Calculated properties

compound & symmetry & system & method & remark & result \\
\hline
Al₃Ni₂ & P-3m1 & D513 structure, in tension along [0001], other stresses relaxed & r²SCAN & not checked against measurements & critical engineering strain εc at peak tensile stress 22.5 % \\
H interstitial near the interfaces of a Hf₀.₅Zr₀.₅O₂/SiO₂/Si(001) gate stack & - & 0.7 Å into the amorphous SiO2 from interface 1, the upper (001) face of Si against SiO2, bonded to 2 Si at charge +1, bonded to 1 Si at charge -1 & TASK & one site in one model; its rebonding leaves an atom further out short of a bond; not converged with the cell's size; its depth differs with its charge; the same calculation in HSE06 missed its lab check & effective electron correlation energy, U_eff, of the defect in charge state 0 -0.72 eV \\
a-InGaZnO (In:Ga:Zn = 3:2:1) & - & O atom (bonded to 2 In and 1 Ga; 3.30 Å from the defect) at an O vacancy with one H 2.9 Å away (charge -1; as H on metal; the missing O was bonded to 1 In, 1 Ga and 2 Zn; the metals nearest to the vacant site are Ga at 1.7 Å, In at 1.9 Å, Zn at 2.2 Å, Zn at 2.3 Å and In at 3.6 Å) & r²SCAN & such values missed their lab check; a learned potential made the glass; it may ionize in a larger cell; metals trap two of the electrons, and in HSE06 such forms are almost never as stable as charge +1 & ¹⁷O C_Q 4.00 MHz; electric-field-gradient (EFG) asymmetry η 0.20 \\
SiC (silicon carbide) & P6₃mc & Ge dopant on the Si sublattice at the C core of the 30° Shockley partial on the basal plane, 4H polytype, Burgers vector 1/3⟨1-100⟩, line along ⟨11-20⟩, glide plane (0001), core structure: glide set, with its core atoms paired along the line, one defect per 12.3 Å of line & r²SCAN & - & Ge nearest-neighbour distance at the dislocation core (q = 0) 1.98 Å; Löwdin charge on Ge at the dislocation core in charge state 0 0.83 e; distance from the dislocation core center to the most stable site, q = 0 1.5 Å; excess Voronoi volume of its most stable site in the clean dislocation core, for charge state 0 11.6 % \\
ZnMgSe₂ & P-4m2 & Mo interstitial defect (Moᵢ), an ordered alloy & r2SCAN+rVV10 & - & Mo–Se nearest-neighbour bond length for charge +3 2.71 Å; Mo–Se nearest-neighbour bond length for charge +2 2.64 Å; Mo–Zn nearest-neighbour bond length for charge +1 2.57 Å; Mo–Zn nearest-neighbour bond length for charge 0 2.56 Å; Mo–Zn nearest-neighbour bond length for charge -1 2.49 Å \\
Pt-substituted NiAl(100) (Al-terminated, one Al → Pt, site depth 5.7 Å) & - & - & rev-vdW-DF2 & - & height of the platinum atom over the uppermost atoms of the pristine surface -5.66 Å; Pt offset from the lattice site 0.06 Å; Pt–Ni NN distance 2.60 Å; Pt–Al NN distance 2.74 Å; AIM atomic charge q_Pt -1.27 e; largest atomic displacement in the host lattice 0.16 Å \\
a-InGaZnO (In:Ga:Zn = 1:1:2) & - & In atom (neighbours O at 2.07, 2.12, 2.17, 2.20, 2.45 and 2.48 Å; nearest metal Ga at 3.09 Å; 4.79 Å from the defect) at an O vacancy holding one H (charge 0; as H on metal; the missing O was bonded to 2 In and 2 Zn; nearest metals In at 2.0 Å, Zn at 2.1 Å, In at 2.2 Å, Zn at 2.2 Å and Zn at 3.5 Å) & HSE06 on r2SCAN geometries & not checked against measurements; a learned potential made the glass; this method's Ga and In couplings were 30 to 70% too small in two measured radicals; the isotropic part lacks core polarization; this form is never the stable one in HSE06 & A_iso(¹¹⁵In) 53.5 MHz; ¹¹⁵In hyperfine coupling tensor principal component (smallest in magnitude) 52.4 MHz; ¹¹⁵In hyperfine interaction along the principal axis of second-strongest coupling 52.5 MHz; principal ¹¹⁵In hyperfine coupling constant of greatest magnitude 55.7 MHz \\
gas-phase oxidative addition Mo(EtCp)2 + H2O → MoH(EtCp)2(OH) & - & - & transition-state theory with Eckart tunneling on ωB97M-V//ωB97X-D3(BJ) & this method missed its lab check on rates; needs a change of spin, so may be far slower; another path, which needs no crossing of spins, may set the rate; may be far slower at low pressure & log10 of the high-pressure-limit rate constant (cm³ molecule⁻¹ s⁻¹) for the singlet pathway at 100 °C -23.0; log10 of the high-pressure-limit rate constant (cm³ molecule⁻¹ s⁻¹) for the singlet pathway at 200 °C -21.3; log10 of the high-pressure-limit rate constant (cm³ molecule⁻¹ s⁻¹) for the singlet pathway at 300 °C -20.1; log10 of the high-pressure-limit rate constant (cm³ molecule⁻¹ s⁻¹) for the singlet pathway at 400 °C -19.2 \\
N_2O≡Si• dangling bond with added H, near the Si₂N₂O/Si(001) interface & - & 3.4 Å into the amorphous Si2N2O from interface 2 & HSE06 & one site in one model; a lower structure may be missing; not checked against measurements & Eb (>0 bound) vs. interstitial H at 4.5 Å in a-Si₂N₂O, EF at Si mid-gap -0.63 eV; Eb (>0 bound) vs. interstitial H at 4.5 Å in a-Si₂N₂O, EF = E_CBM(Si) 0.49 eV \\
second transition state in the aqueous cleavage of the Ge-Ge bond of GeH(GeH3)(OH)-GeH3 (a cluster model of germanium) by HF with H3O⁺ & - & 3 further explicit waters, etchant at 1 mol/L, its parts already together, associative path; at this point: Ge-Ge breaks & ωB97M-V/SMD//B3LYP-D4 & - & Ge(central)–Ge(leaving) Wiberg index 0.19; intrinsic atomic orbital (IAO) charge on the Ge center 1.01 e; charge of the departing Ge atom in the intrinsic atomic orbital basis -0.29 e \\
β-Si3N4(0001) with 6.0 NH2 and 6.0 NH per nm² & - & etch step (*N)2(*NH)Sn(NH2) + HCl(g) → (*N)2(*NH)SnCl + NH3(g) (HCl replacing NH2; Sn in place of the reacting Si atom), 1.50 nm² cell & transition-state theory on HSE06-D3(BJ)//r2SCAN+rVV10 & r2SCAN+rVV10 missed its lab check on barriers; a higher saddle may lie on the way; the saddle covers only a later part of the step & log10 rate constant for passage from the start of the path through the transition state (s⁻¹, T = 25 °C) 8.8; log10 rate constant for passage from the start of the path through the transition state (s⁻¹, T = 250 °C) 10.7; log10 rate constant for passage from the start of the path through the transition state (s⁻¹, T = 600 °C) 11.7 \\
gaseous InMe2(OH2) & - & name: aquadimethylindium & G0W0@ωB97X-D3(BJ)//ωB97X-D3(BJ) & not checked against measurements & binding energy of occupied level 7 counted down from the HOMO, degenerate levels counted once 13.4 eV; binding energy of occupied level 8 counted down from the HOMO, degenerate levels counted once 13.5 eV; binding energy of occupied level 9 counted down from the HOMO, degenerate levels counted once 13.6 eV; binding energy of occupied level 10 counted down from the HOMO, degenerate levels counted once 14.0 eV; binding energy of occupied level 11 counted down from the HOMO, degenerate levels counted once 15.8 eV; binding energy of occupied level 12 counted down from the HOMO, degenerate levels counted once 19.8 eV \\